formula & symmetry & functional & minimum first-shell coordination distance d_min of Zr [angstrom] & longest Zr bond length in the first coordination shell [angstrom] \\
\hline
Zr3S3SeTe2 & Cm & r2SCAN+D3(BJ) & 2.551 & 2.949 \\